Calculated properties

GGA-PBEsol gives InGaTe (P3m1, no. 156) (+2% uniaxial strain along [0001]) a lowest Γ-point phonon frequency excluding acoustic modes (imaginary reported as negative) of 73.02 cm-1.
r²SCAN gives NbPd (Pmma, no. 51) a density of states within about 0.2 eV of the Fermi energy of 0.907 states/eV per atom, an average v_F of 3.921 10⁵ m/s, a G_Hill of 37.50 GPa, a Young's modulus (Voigt–Reuss–Hill average) of 106.0 GPa, an isotropic Poisson ratio (VRH) of 0.414 and an aggregate compressional wave velocity V_P of 4.987 km s⁻¹.